Compound  Symmetry  System  Functional  Remark  Result
C₉H₆FNO₃Se  P1̄, no. 2  -  PBEsol+D3  -  volume 10.3 Å³/atom
PdPtHf₄  P4/mmm, no. 123  +1.5% equibiaxial strain in (001), other strain components zero  DFT-r2SCAN  doubtful  energy relative to the unstrained cell 9.320 meV/atom